compound & symmetry & case & method & result \\
\hline
trigonal Ta4W2Ti3 & P-3m1 & - & HSE06 & N(E) within ~0.2 eV of EF 1.047 states/eV per atom \\
orthorhombic NbW3 & Immm & at 4 gigapascals & PBEsol & N(E) within ~0.2 eV of EF 0.389 states/eV per atom; average band velocity magnitude at EF 7.936 10⁵ m/s \\
rhombohedral Au2InSn & R3m & - & PBEsol & N(E) within ~0.2 eV of EF 0.389 states/eV per atom; single-crystal elastic constant C11 80.11 GPa; single-crystal elastic constant C12 80.63 GPa; single-crystal elastic constant C13 81.02 GPa; single-crystal elastic constant C33 89.71 GPa; single-crystal elastic constant C44 23.00 GPa \\
Sc3AgGa2 & P4/mmm & - & HSEsol & N(E) within ~0.2 eV of EF 0.429 states/eV per atom \\
La3FeGe & P4mm & on the lattice of La3FeSn & r²SCAN & N(E) within ~0.2 eV of EF 0.501 states/eV per atom \\
tetragonal Tl3BiS4 & I4/mmm & - & r²SCAN & N(E) within ~0.2 eV of EF 0.428 states/eV per atom \\
SrAu4Sb & F-43m & - & AM05 & N(E) within ~0.2 eV of EF 0.339 states/eV per atom \\
orthorhombic TlInS & Cmcm & ε_biax = -1.6% in the (001) plane & LDA & N(E) within ~0.2 eV of EF 0.197 states/eV per atom; E_strained − E_unstrained 4.526 meV/atom; half-trace of the in-plane stress tensor (compression negative) -1.857 GPa \\